DFT results

* coherent, periodic (001) multilayer of perovskite-phase BaTiO3 and BaZrO3, 2 and 2 cation planes in turn, stress-free, space group Pnc2, pseudocubic axes a ≤ b: GGA-PBEsol (remark: the same calculation in PBEsol on the r2SCAN+rVV10 structure missed its lab check) aa component of the electronic dielectric tensor 5.13, b-axis optical permittivity 5.13, c-axis electronic dielectric constant 5.41